Simulation summary

When the gas-phase dissociative electron attachment e⁻ + CH2=CMeCOOMe → CH3C(CH2)CO⁻ + OCH3 (parent molecule: methyl methacrylate) is calculated with CCSD(T)//ωB97X-D3(BJ) (remark: not checked against measurements; a ground state's spin is unsure), the thermochemical threshold E_th(0 K) is 3.72 eV.
When the band of the bend of OH bonded to Si (the lower in wavenumber of 2 such; 3 modes per cell) at the reacting site after the step O-H* + SiPh(OMe)3 → O-SiPh(OMe)2* + MeOH on α-cristobalite SiO2(101) with 4.9 single silanols per nm² (1.6 nm² cell) is calculated with DFT-PBEsol (remark: such values missed their lab check in r2SCAN+rVV10; the product may have lower forms), the harmonic vibrational frequency (intensity-weighted average) is 921 cm⁻¹.
When the second intermediate in the aqueous cleavage of the Si-N bond of Si(NH2)2(OH)-NHSiH3 (a cluster model of silicon nitride) by HF with H3O⁺ (3 further explicit waters, etchant at 1 mol/L, its parts already together, associative path; at this point: adduct) is calculated with B3LYP-D4/C-PCM, the Si-N bond distance (bond to the leaving group) is 1.718 Å, the internuclear separation R(Si–F) of the new bond is 1.644 Å and the angle between the newly bound group and the leaving group at the reaction center is 119 degrees.
We ran CCSD(T)//ωB97X-D3(BJ) on the gas-phase silylation reaction TiCl4 + SiH2Cl2 → Ti(SiHCl2)Cl3 + HCl (remark: not checked against measurements) and found that its ΔH of reaction at 298 K is 157.5 kJ mol⁻¹.
We ran CCSD(T)//ωB97X-D3(BJ) on the gas-phase dissociative electron attachment e⁻ + SiPh(OMe) → Si(OMe) + Ph⁻ (remark: not checked against measurements) and found that its thermochemical threshold E_th(0 K) is 2.61 eV.
When the gas-phase ligand exchange RhCl(PF3)2 + Al(CH3)3 → Rh(CH3)(PF3)2 + Al(CH3)2Cl is calculated with PBE0-D3(BJ)//ωB97X-D3(BJ) (remark: not checked against measurements), the enthalpy of the singlet transition state for step 1 of 2 relative to the separated reactants at 298 K is -138.4 kJ mol⁻¹.
When the reaction AlH2(dmap)* → AlH2* + dmap* on Al-terminated θ-CuAl2(001) (dmap: 1-dimethylamino-2-propoxide) is calculated with rev-vdW-DF2 (remark: DFT didn't follow the whole path), the breaking Al-O bond distance at the TS is 2.69 Å, the magnitude of the imaginary vibrational wavenumber at the saddle point, slab kept rigid is 148 cm⁻¹ and the ΔE_ZPE‡ for the forward reaction is -0.06 eV.
When a Cl atom (bonded to 3 Mo of the surface; one of 3 alike) of reacted MoOCl4 (split into ClMoO (on Mo) and 3 × Cl (on Mo)) on pristine Mo(110) (surface concentration Γ = 0.89 nm⁻²) is calculated with r2SCAN on r2SCAN+rVV10 geometries (remark: other products may be lower), the ground-state Bader charge of Cl is -0.64 e, the final-state Bader charge of Cl, including the core-hole charge is -0.11 e and the number of electrons gained by the adsorbate on core-hole formation from Bader analysis, which overestimates the charge transfer is 0.54.
We ran HSE06 on r2SCAN geometries on the (111) intrinsic stacking fault in a zinc-blende Ga0.25Al0.75Sb random alloy (no segregation) (remark: the same calculation in r2SCAN missed its lab check) and found that its fault energy γ is 29.7 mJ/m².
When the gas-phase reaction Pt(MeCp)(CH3)3 → Pt(CH3)2 + cyclo[C(CH3)CH(CH3)CHCHCH] is calculated with rev-vdW-DF2//PBE0-D3(BJ) (remark: not checked against measurements), the molar reaction enthalpy at 298 K is 129.5 kJ mol⁻¹.
When gaseous Mo(OSiCl(OSiH3)2)Cl4 is calculated with ωB97X-D3(BJ), the net dipole moment is 2.61 D.
When the reaction H2* → 2 H* on Si-terminated HfSi(210) (axes b < c < a) is calculated with harmonic transition-state theory on optB88-vdW//rev-vdW-DF2 (remark: the same calculation in rev-vdW-DF2 missed its lab check on barriers), the log10 of the forward rate coefficient in s⁻¹ at 200 °C is 7.1, the log10 of the forward rate coefficient in s⁻¹ at 300 °C is 8.0, the log10 of the forward rate coefficient in s⁻¹ at 400 °C is 8.7, the log10 of the reverse reaction rate per site in s⁻¹ at unit coverages and 300 °C is 7.8 and the log₁₀ of the surface reaction probability per collision from the gas phase at 300 °C is -3.7.